Computed values

amorphous Ga-Zn oxide (Ga:Zn = 5:1), O atom (bonded to 2 Ga and 1 Zn; 3.89 Å from the defect) at interstitial H (charge -1; as a hydroxyl; nearest metals Ga at 2.4 Å, Ga at 2.6 Å, Ga at 2.6 Å, Ga at 2.8 Å and Zn at 2.8 Å) / r²SCAN (remark: such values missed their lab check; a learned potential made the glass; it may ionize in a larger cell; metals trap two of the electrons, and in HSE06 such forms are almost never as stable as charge +1; includes a lasting rearrangement of the glass) / C_Q(¹⁷O): 5.49 MHz / EFG asymmetry parameter η: 0.28
amorphous InGaZnO4, O atom (neighbours In at 2.11 Å (which has 5 O), In at 2.12 Å (5 O), In at 2.13 Å (5 O); 2.77 Å from the defect) at an O vacancy holding one H (charge +1; as H on metal; the missing O was bonded to 1 In, 1 Ga and 1 Zn; nearest metals Ga at 2.0 Å, Zn at 2.0 Å, In at 2.5 Å, Zn at 3.2 Å and In at 3.4 Å) / HSE06 ΔSCF on r2SCAN geometries (remark: not checked against measurements; a learned potential made the glass; without the cell's charged background, about 0.2 eV higher per unit of positive charge) / O 1s BE shift vs. mean O BE of the defect-free film: 0.07 eV